{"formula": "monoclinic TbInTa2O8", "sg": "P2, no. 3", "xc": "DFT (PBEsol)", "remark": "4f moments left out", "magnetic moment per atom [Bohr magnetons per atom]": 0.00}
{"formula": "tetragonal CsPd5BiS2", "sg": "P4/mmm, no. 123", "xc": "DFT (PBEsol)", "magnetic moment per atom [Bohr magnetons per atom]": 0.00}
{"formula": "ThMgIr", "sg": "P-62m", "xc": "DFT (r2SCAN)", "magnetic moment per atom [Bohr magnetons per atom]": 0.00}
{"formula": "tetragonal Cs3BeIBr4", "sg": "I4/mcm, no. 140", "xc": "r2SCAN+rVV10", "magnetic moment per atom [Bohr magnetons per atom]": 0.00}